Computed values

| Formula | Case | Theory | Remark | Si-29 contact hyperfine constant [MHz] | ²⁹Si anisotropic hyperfine parameter b (with A∥ = a + 2b) [MHz] |
|---|---|---|---|---|---|
| silicon | substitutional silver impurity, charge -1, spin 1, about C3v symmetry, nucleus: Si with 3 Si at 2.32 to 2.35 Å and 1 Ag at 2.46 Å, 2.46 Å from the atom with the most spin, mean of 3 alike | HSE06 | the ground state is unsure; the isotropic part lacks core polarization | -79.4 | -17.4 |